Computed values

Crystal  System  Method  Remark  ¹⁷O quadrupolar coupling constant C_Q [MHz]
amorphous In-Ga-Zn-O (In:Ga:Zn = 1:4:1)  O atom (bonded to 1 In, 1 Ga and 1 Zn; 3.28 Å from the defect) at an O vacancy (charge +2; the missing O was bonded to 1 In and 2 Ga; nearest metals Ga at 2.6 Å, In at 2.6 Å, Ga at 2.8 Å, Ga at 3.0 Å and Ga at 3.2 Å)  LAK on r2SCAN geometries  such values missed their lab check; a learned potential made the glass  5.38